DFT (r2SCAN) gives Rb2Sn(IO3)6 (R-3, #148) a Rb 4p PDOS per atom integrated over occupied states of 6.0, an occupied Rb 4p band centre relative to the VBM of -7.93 eV, a Sn 5s PDOS per atom integrated over occupied states of 0.6, an occupied Sn 5s band centre relative to the VBM of -7.19 eV, a Sn 5p PDOS per atom integrated over occupied states of 0.9 and an occupied Sn 5p band centre relative to the VBM of -4.73 eV.
r2SCAN+U gives Cs2CeGe2O6 (R-3m, #166) a Cs 5p PDOS per atom integrated over occupied states of 5.9, an occupied Cs 5p band centre relative to the VBM of -7.13 eV, a Ce 5d PDOS per atom integrated over occupied states of 1.5, an occupied Ce 5d band centre relative to the VBM of -3.30 eV, a Ce 4f PDOS per atom integrated over occupied states of 0.8 and an occupied Ce 4f band centre relative to the VBM of -1.84 eV.
r2SCAN+rVV10 gives C14H32B2CoO18 (P-1) a C 2p PDOS per atom integrated over occupied states of 2.6, an occupied C 2p band centre relative to the VBM of -5.52 eV, an O 2p PDOS per atom integrated over occupied states of 4.9 and an occupied O 2p band centre relative to the VBM of -5.57 eV.
DFT (r2SCAN) predicts that Pr2Ni2Sn (Immm, #71) has a Sn 5p PDOS per atom integrated over occupied states of 3.1 and a Sn 5p-band center vs. EF (occupied states) of -2.54 eV.
DFT (r2SCAN) predicts that Hf2Zr7Rh2 (C2/m, #12) has a Hf 5d PDOS per atom integrated over occupied states of 3.0, a Hf 5d-band center vs. EF (occupied states) of -2.23 eV, a Zr 4d PDOS per atom integrated over occupied states of 3.1, a Zr 4d-band center vs. EF (occupied states) of -1.37 eV, a Rh 4d PDOS per atom integrated over occupied states of 8.3 and a Rh 4d-band center vs. EF (occupied states) of -3.35 eV.
DFT (r2SCAN) predicts that WCoPt2 (I4/mmm) has a W 5d PDOS per atom integrated over occupied states of 5.0, a W 5d-band center vs. EF (occupied states) of -3.61 eV, a Co 3d PDOS per atom integrated over occupied states of 7.7, a Co 3d-band center vs. EF (occupied states) of -2.61 eV, a Pt 5d PDOS per atom integrated over occupied states of 8.8 and a Pt 5d-band center vs. EF (occupied states) of -4.70 eV.
r2SCAN+rVV10 gives Cs2PdAt6 (Fm-3m, #225) a Cs 5p PDOS per atom integrated over occupied states of 6.0, a Cs 5p-band center vs. EF (occupied states) of -7.89 eV, a Pd 4d PDOS per atom integrated over occupied states of 8.9, a Pd 4d-band center vs. EF (occupied states) of -3.35 eV, an At 6p PDOS per atom integrated over occupied states of 5.3 and an At 6p-band center vs. EF (occupied states) of -1.71 eV.
DFT (r2SCAN) gives CaTi5O11 (Pnma) a Ti 3d PDOS per atom integrated over occupied states of 1.9, an occupied Ti 3d band centre relative to the VBM of -3.27 eV, an O 2p PDOS per atom integrated over occupied states of 4.9 and an occupied O 2p band centre relative to the VBM of -2.42 eV.